Computed values

formula & space group & functional & result & experimental value \\
\hline
β-brass (ZnCu) & - & r2SCAN & density ρ 8.61 g/cm³; formation energy with respect to competing phases 2 meV atom⁻¹; cohesion energy 2.79 eV atom⁻¹; total DOS at the Fermi energy 0.23 per eV per atom & density = 8.32 g/cm³ (zhanghengite, calculated from X-ray cell) \\
Sn4CuTlTe5 & I-4 & r2SCAN & density ρ 6.59 g/cm³; formation energy with respect to competing phases 54 meV atom⁻¹; cohesion energy 2.96 eV atom⁻¹ & - \\
HgMg3Sr & P4/nmm & r2SCAN & density ρ 4.51 g/cm³; formation energy with respect to competing phases -13 meV atom⁻¹; cohesion energy 1.75 eV atom⁻¹; total DOS at the Fermi energy 0.37 per eV per atom & - \\
Ac2PI & R-3m & LDA & density ρ 7.86 g/cm³; total DOS at the Fermi energy 0.36 per eV per atom & - \\
RbTl3I4 & Pm-3m & r²SCAN+rVV10 & density ρ 5.75 g/cm³; formation energy with respect to competing phases 20 meV atom⁻¹; cohesion energy 2.66 eV atom⁻¹ & - \\
MoRbOCl5 & Imm2 & r²SCAN+rVV10 & density ρ 2.72 g/cm³; formation energy with respect to competing phases 44 meV atom⁻¹; cohesion energy 3.56 eV atom⁻¹ & - \\
AlRe2 & I4/mmm & r2SCAN & density ρ 15.57 g/cm³; cohesion energy 6.53 eV atom⁻¹; total DOS at the Fermi energy 0.457 per eV per atom & - \\
Cs4MgI3Br3 & R3c & r2SCAN & density ρ 3.83 g/cm³; formation energy with respect to competing phases 38 meV atom⁻¹; cohesion energy 2.91 eV atom⁻¹ & - \\
CaTa2O6 & P-3 & r2SCAN & density ρ 6.91 g/cm³; cohesion energy 7.14 eV atom⁻¹ & - \\
RbTl4Br5 & P4/mmm & r²SCAN+rVV10 & density ρ 6.91 g/cm³; formation energy with respect to competing phases 3 meV atom⁻¹; cohesion energy 2.92 eV atom⁻¹ & - \\
GaAlF4 & C2/c & r²SCAN+rVV10 & density ρ 3.91 g/cm³; formation energy with respect to competing phases 121 meV atom⁻¹; cohesion energy 4.86 eV atom⁻¹ & - \\
Y4ScGaGe2 & Cmcm & r2SCAN & density ρ 5.18 g/cm³; formation energy with respect to competing phases 28 meV atom⁻¹; cohesion energy 4.69 eV atom⁻¹; total DOS at the Fermi energy 0.47 per eV per atom & - \\
InPbI5 & I-4 & r²SCAN+rVV10 & density ρ 5.29 g/cm³; cohesion energy 2.47 eV atom⁻¹ & - \\
In37ZnCdRh5 & P4 & r2SCAN & density ρ 7.76 g/cm³; formation energy with respect to competing phases 22 meV atom⁻¹; cohesion energy 2.85 eV atom⁻¹; total DOS at the Fermi energy 0.43 per eV per atom & - \\
MoSnO4 & Cc & r2SCAN & density ρ 5.54 g/cm³; formation energy with respect to competing phases 121 meV atom⁻¹; cohesion energy 5.24 eV atom⁻¹ & - \\
PdAg2Au & P4/mmm & r2SCAN & density ρ 12.94 g/cm³; formation energy with respect to competing phases -9 meV atom⁻¹; cohesion energy 3.43 eV atom⁻¹; total DOS at the Fermi energy 0.28 per eV per atom & - \\